Computed values

Task: estimate the HSE12s result for AlHf3C [Cmcm].
Answer: density of states within about 0.4 eV of the Fermi level 0.424 states/eV per atom

Q: What does r2SCAN+SOC give for Ru replacing Ta in V2NbTaN4 [P-6m2] (1 of 4 replaced)?
A: The density of states within about 0.4 eV of the Fermi level is 0.342 states/eV per atom.